First-principles data

Compound  Case  Method  Remark  Result
Ga vacancy plus 3 H near the interface of Al2O3 on GaN(0001)  3.4 Å inside GaN from interface 1, Al2O3/GaN on the (0001) Ga face  TASK  one site in one model; one charge is only metastable; includes a wider rearrangement of the stack; the same calculation in HSE06 missed its lab check  +2/0 trap level above the GaN valence band edge -0.29 eV; +1/0 trap level above the GaN valence band edge -0.20 eV
F on N's site with added H near the interface of Si3N4 on the polar faces of GaN  1.2 Å inside GaN from interface 1, Si3N4/GaN on the (0001) Ga face  HSE06  one site in one model; a metastable level; includes a wider rearrangement of the stack; its rebonding leaves an atom further out short of a bond; this method missed its lab check  0/-1 trap level above the GaN valence band edge 3.12 eV
near-interface V_Ga for SiO2 on polar-face GaN  3.9 Å inside GaN from its N-polar (000-1) interface with SiO2 (interface 2), bonded to 4 N  HISS  one site in one model; not converged with the cell's size; an unsure charge correction; the same calculation in HSE06 missed its lab check  -2/-3 trap level above the GaN valence band edge 2.42 eV